Simulation summary

DFT-HSE06 run on GaN, substitutional oxygen impurity at the nitrogen site adjacent to a gallium vacancy defect (ON–VGa), charge +1, spin 3/2, about Cs symmetry, nucleus: Ga with 4 N at 1.93 to 1.94 Å, 1.94 Å from the atom with the most spin, mean of 2 alike (remark: a state with opposed spins is lower; the ground state is unsure; the isotropic part lacks core polarization) finished: isotropic ⁶⁹Ga hyperfine coupling a = -32.8 MHz, axial ⁶⁹Ga hyperfine coupling b (A∥ = a + 2b) = 1.06 MHz